Q: What does vdW-DF-C09 give for monoclinic Hf<sub>2</sub>ZrS<sub>3</sub>Se<sub>3</sub> [Cm]?
A: The calculated lowest direct bandgap is 0.642 eV.

Task: estimate the DFT (PBEsol) result for V<sub>Fe</sub> (q = 0) (site 1 of 3) in rhombohedral InFe<sub>3</sub>O<sub>6</sub> [R3] (cell size N<sub>atoms</sub> = 40).
Answer: mean outward displacement of first-shell atoms from the defect site 0.128 Å and maximum host-atom displacement Δr<sub>max</sub> 0.296 Å

Q: What does HSE06 hybrid DFT give for a freestanding sheet of CrBr<sub>3</sub>?
A: The IP is 7.6 eV.

Q: What does DFT (PBEsol) give for AlInGa2Zn2O8 [C2/m]?
A: The calculated E<sub>gap</sub> is 2.2 eV.

Task: estimate the rev-vdW-DF2 result for the (010) surface of TiTaNbC3 [Imm2] (6.7 Å film).
Answer: WF 3.8 eV

Task: estimate the DFT (PBEsol) result for the (11-20) surface of CeTiS2 [R-3m] (5.6 Å film).
Answer: D(E) averaged from about 0.2 eV below to about 0.2 eV above E<sub>F</sub> 2.226 states/eV per atom

Task: estimate the WC result for an orthorhombic CoNiSi<sub>2</sub>(010) slab [Pmn2<sub>1</sub>] (film thickness 15.4 Å).
Answer: D(E) averaged from about 0.2 eV below to about 0.2 eV above E<sub>F</sub> 0.579 states/eV per atom

Q: What does DFT (PBEsol) give for a rutile-type SiO<sub>2</sub>(110) slab (film thickness 11.9 Å)?
A: The mean nearest-neighbour distance is 1.739 Å, the z<sub>max</sub> − z<sub>min</sub> of the slab's atomic positions is 11.39 Å and the minimum nearest-neighbour distance is 1.681 Å.

Task: estimate the DFT (PBE) result for a freestanding sheet of monoclinic W<sub>2</sub>MoS<sub>5</sub>Se [Cm] (2-layer) (remark: doubtful).
Answer: E<sub>vac</sub> − E<sub>CBM</sub> 4.2 eV

Q: What does DFT (PBEsol) give for a hexagonal Li<sub>3</sub>As(11-20) slab [P6/mmm] (film thickness 11.3 Å)?
A: The calculated E<sub>gap</sub> is 0.8 eV.

Q: What does r2SCAN meta-GGA give for V<sub>C</sub> (q = 0) in orthorhombic Ti<sub>2</sub>CN [Pmmn] (cell size N<sub>atoms</sub> = 32)?
A: The mean outward displacement of first-shell atoms from the defect site is 0.109 Å and the maximum host-atom displacement Δr<sub>max</sub> is 0.123 Å.

Task: estimate the r2SCAN meta-GGA result for a neutral N vacancy (site 2 of 2) in β-Ge3N4 [P63/m] (28-atom cell) (remark: doubtful: the moment doesn't fit the electron count, so bands are partly filled on this k-mesh).
Answer: net spin magnetization integrated over the cell 0.555 Bohr magnetons and largest on-site spin moment 0.075 Bohr magnetons

Q: What does DFT (PBEsol) give for Mn<sub>Mo</sub> in C15 ZrMo<sub>2</sub> (1 in every 16 substituted)?
A: The ΔE<sub>sub</sub> is 0.1 eV.

Task: estimate the vdW-DF-C09 result for the (11-20) surface of MgPbCSe [R3m] (5.9 Å film) (remark: doubtful: it includes the strain energy of another functional's geometry).
Answer: surface energy γ -0.3 J/m²

Task: estimate the DFT (PBEsol) result for a thin film exposing the (101) face of Co<sub>2</sub>B (around 8 Å in thickness).
Answer: WF 4.8 eV

Q: What does DFT (PBEsol) give for V<sub>Ge</sub> (q = 0) (site 2 of 6) in trigonal SnSi<sub>5</sub>Ge<sub>6</sub> [P3m1] (48-atom supercell, referenced to the pure elements) (remark: doubtful: a label or description may not fit the structure that was computed)?
A: The defect formation energy is 0.7 eV.